First-principles data

a single Ge adatom on Si(111), with one H on each top Si atom was studied in transition-state theory on HSE06//r²SCAN+rVV10 (remark: the same calculation in r2SCAN+rVV10 missed its lab check on barriers; it has partly or wholly broken a bond of the surface; the prefactor is assumed, and may be tenfold off), where its single-path hopping rate in the most favourable direction at 25 °C equals 3.6e-07 s⁻¹, its single-path hopping rate in the most favourable direction at 100 °C equals 0.0033 s⁻¹, its single-path hopping rate in the most favourable direction at 250 °C equals 120 s⁻¹ and its single-path hopping rate in the most favourable direction at 400 °C equals 42000 s⁻¹. Within one-shot HSE06 on r²SCAN+rVV10 orbitals and geometries, a free-standing (001) film of 2 cation layers cut from polar orthorhombic (Pca21) ZrO2 (polar axis c, with 2 × (O replaced by 2 F) on each face per 27 Å² cell, faces named by its polarization as cut) (remark: not checked against measurements; the film left that phase as it relaxed, and what it became depends on the search) is found to have an excess energy normalised to surface area, averaged over both sides, taking the crystal and free HF and H2O at 0 K as zero of -1.454 J/m2 and a relative energy ΔE with the bulk m-phase (P21/c) and isolated HF and H2O at 0 K as reference states of -1148.8 meV per cation. The reaction aniline → C6H6N* + H* (by C-H scission) on Ru(0001) surface with a full monolayer of hydrogen adsorbed at fcc sites (A = 1.01 nm² per cell) was studied in optB88-vdW//r²SCAN+rVV10 (remark: not checked against measurements), where its reaction energy from the separated reactants to the adsorbed products, with the surface annealed equals 1.28 eV. Within optB88-vdW//rev-vdW-DF2, CHCHCHCHCHCH adsorbed on Co(0001) (remark: the same calculation in rev-vdW-DF2 missed its lab check) is found to have an E_f (vs. CH4(g), H2(g)) of 5.49 eV. Within rev-vdW-DF2, F* on Mo(321) with 23.4 pre-adsorbed B* per nm² (in-plane cell area 1.11 nm²) (remark: the surface itself rearranges; the layer rearranges into a lower form than its reference) is found to have a q_ads (Bader) of -0.83 e, a work function shift upon adsorption of 0.23 eV and a highest harmonic vibrational frequency of the adsorbate of 742 cm-1. Within harmonic transition-state theory on rev-vdW-DF2, dissociation of cyclo[CH(SiI3)CHCHCHCH]* into cyclo[CH(SiI2)CHCHCHCH]* and I* on the Ni-terminated (100) slab of δ-Ni2Si (b < a < c) (remark: this method missed its lab check on barriers) is found to have a log₁₀ of the forward rate constant kf (s⁻¹) at 200 °C of 12.2, a log₁₀ of the forward rate constant kf (s⁻¹) at 300 °C of 12.3, a log₁₀ of the forward rate constant kf (s⁻¹) at 400 °C of 12.3, a log10 kb (s⁻¹ per site, unit coverages) at 300 °C of -8.2 and a log10 of the probability of reaction per surface impingement from the gas at 300 °C of 0.0. Within r²SCAN, Zr diffusion via vacancies in NiAl (No. 221) (on the Al sublattice, in a pair with one Al vacancy) is found to have a QTAIM (Bader) net atomic charge of Zr at the saddle point of 1.50 e, a μ(Zr) at the transition state of 0.0 Bohr magnetons, a relaxation volume ΔV_rel at the transition state of 10.0 Å3, a nearest zirconium-nickel distance at the transition state of 2.52 angstrom and a nearest zirconium-aluminum distance at the transition state of 2.88 angstrom. ScRu2 (P63/mmc) was studied in r²SCAN + SOC + Boltzmann transport (remark: the same calculation in r2SCAN missed its lab check; the mean free path is too short for Boltzmann transport to be reliable), where its ρa(295 K), phonon-limited equals 86.0 uOhm cm, its phonon-limited electrical resistivity along c at 295 K equals 49.6 uOhm cm and its ρph,avg at 295 K (average over directions) equals 69.1 uOhm cm. Interstitial H in tetragonal PbTiO3 (P4mm) was studied in r²SCAN with HSE06 band edges (remark: a lower state may be missing; the host's gap is unsure), where its ε(+/−) − Ev equals 2.72 eV and its Ec − ε(+/−) equals 0.34 eV. N on O's site in amorphous In-Ga oxide (In:Ga = 1:5) (at an O site originally bonded to Ga at 1.85 Å, Ga at 1.86 Å, In at 2.18 Å) was studied in HISS (remark: a learned potential made the glass; not checked against measurements, and a related check on crystals missed; a single hole may be bound too weakly; one site in one model), where its Ec − ε(+/0) equals 1.27 eV, its Ec − ε(0/−) equals 0.69 eV, its ε(+/0) − Ev equals 2.51 eV and its ε(0/−) − Ev equals 3.09 eV. Within r²SCAN-D4//ωB97X-D3(BJ), the gas-phase dissociative ionization e⁻ + AlMe(NH2) → Al(NH2)⁺ + CH3 + 2 e⁻ (remark: not checked against measurements) is found to have an Eth (thermochemical, 0 K) of 9.98 eV. A B-on-Si substitution (B_{Si}) in alpha-MoSi2 was studied in RPBE (remark: not checked against measurements), where its algebraically smallest eigenvalue of Pij, the elastic dipole tensor (positive if the crystal expands) equals -8.8 eV, its median of the three elastic dipole tensor eigenvalues (positive when the crystal tends to expand) equals -8.8 eV and its largest principal value of the elastic dipole tensor (positive for lattice expansion) equals -3.7 eV. Within B2GP-PLYP-D3(BJ)//ωB97X-D3(BJ), the gas-phase dissociative ionization e⁻ + GaMe3(PH3) → GaMe3⁺ + PH3 + 2 e⁻ (remark: not checked against measurements) is found to have an Eth (thermochemical, 0 K) of 8.87 eV. Within LAK on r²SCAN geometries, an In atom (bonded to 5 O and 1 H; to 5 O without the defect; 2.05 Å from the defect) at interstitial H (charge -1; as H on metal; nearest metals In at 1.8 Å, In at 2.0 Å, Zn at 3.0 Å, Zn at 3.0 Å and Zn at 3.2 Å) in amorphous indium gallium zinc oxide with an atomic ratio of In:Ga:Zn = 1:1:4 (remark: such values missed their lab check, which had only other elements; a learned potential made the glass; usually not the lowest form at this charge; includes a lasting rearrangement of the glass) is found to have a QCC C_Q for In-115 of -244 MHz. calcium-doped Hf0.5Zr0.5O2 in the polar Pca2_1 phase, Ca on 3.12% of cation sites with compensating V_O on 1.56% of O sites ((111) growth plane, +3% biaxial strain, disorder represented by a single quasi-random Zr16Hf15CaO63 supercell) was studied in r²SCAN+rVV10 (remark: not checked against measurements), where its mean strain-clamped static permittivity, electronic plus ionic equals 28.2, its εzz^S (static, z along the film normal) equals 26.9, its mean electronic dielectric constant equals 4.82, its static dielectric constant for E ∥ a (long axis), clamped cell equals 22.0, its static dielectric tensor component ε22 at constant strain equals 30.0 and its low-frequency dielectric constant along [001], the polar axis, at constant strain equals 32.7. Within harmonic transition-state theory on optB88-vdW//rev-vdW-DF2, the surface reaction CH3C* + O* ⟶ CH2C* + OH* on the Ir(211) slab (remark: the same calculation in rev-vdW-DF2 missed its lab check on barriers) is found to have a log10 of the forward reaction rate per site in s⁻¹ at unit coverages and 200 °C of -1.1, a log10 of the forward reaction rate per site in s⁻¹ at unit coverages and 300 °C of 1.2, a log10 of the forward reaction rate per site in s⁻¹ at unit coverages and 400 °C of 2.9 and a log10 kb (s⁻¹ per site, unit coverages) at 300 °C of 3.1. Within ωB97M-V//PBE0-D3(BJ), gaseous HfI (remark: spin-orbit coupling is treated only roughly) is found to have a ground-state spin multiplicity, M = 2S + 1 of 2. Within GGA-PBEsol, the band of the bend of OH bonded to Si (mixed with the Si-O stretch of OH bonded to Si; motion of the slab's own bonds; the 4th highest in wavenumber of 4 such; one mode per cell) at the reacting site before the step O-H* + SiMe2(NMe2)2 → O-SiMe(NMe2)2* + CH4 on amorphous SiO2 slab bearing 4.1 OH per square nanometer of surface (in-plane cell area of 1.5 nm²) (remark: not checked against measurements; one small patch, and a learned potential made the glass; less sure, as it couples to atoms that were held; rough, from few k-points) is found to have an absolute IR intensity A per cell (E ∥ surface, both directions summed) of 360 km/mol. Within rev-vdW-DF2//r²SCAN+rVV10, adsorbed WF6 on a bare α-Al2O3 (0001) surface (coverage 0.73 per nm², reacted: split into WF4 (on Al and O) and 2 × F (on Al), 2 W-F bonds opened) (remark: not checked against measurements; other products may be lower) is found to have a reactive chemisorption energy, gas-phase reference (negative = exothermic) of -3.44 eV. Within r²SCAN, a Ga atom (bonded to 4 O; 3.34 Å from the defect) at interstitial H (charge -1; as H on metal; nearest metals In at 1.9 Å, In at 2.0 Å, Ga at 3.2 Å, Ga at 3.3 Å and Ga at 3.4 Å) in non-crystalline InGaZnO4 (remark: not checked against measurements; a learned potential made the glass; usually not the lowest form at this charge; includes a lasting rearrangement of the glass; without the cell's charged background, about 0.2 eV higher per unit of positive charge; with the core hole its sign may differ) is found to have a Ga 1s BE shift (initial state only) vs. mean Ga BE of the defect-free film of -0.27 eV and a Ga 1s binding energy shift without final-state effects, relative to the same atom in the absence of the defect of -0.15 eV. The reaction 1/2 N2(g) → N(surface) on Cu(111) + 1.5 N/nm² (adsorbed on the bare surface) (surface area of 0.66 nm² per cell) was studied in r²SCAN+rVV10 (remark: this method missed its lab check), where its avg. reaction energy, zero to current coverage equals 1.22 eV. [Pd(NH3)(H2O)3]²⁺(aq) (square-planar geometry, singlet state) was studied in ωB97M-V/SMD//B3LYP-D4 with 12 explicit outer waters, where its total IAO charge of the explicit outer hydration shell equals 0.56 e. the reaction SiHCl3* → SiHCl2* + Cl* on Si-terminated NbSi2(10-12) was studied in optB88-vdW//rev-vdW-DF2 (remark: the same calculation in rev-vdW-DF2 missed its lab check; the path may rise further; only an estimate, as no saddle converged), where its energy barrier for the surface reaction from the adsorbed initial state equals 0.14 eV and its TS energy vs. gas-phase reactant equals -0.37 eV. Within HSE, a Si-on-Mo substitution (Si_{Mo}) in rhombohedral MoS2 is found to have an ε(0/−) − Ev of 0.21 eV, an Ec − ε(0/−) of 1.13 eV, an ε(−/2−) − Ev of 0.60 eV and an Ec − ε(−/2−) of 0.74 eV.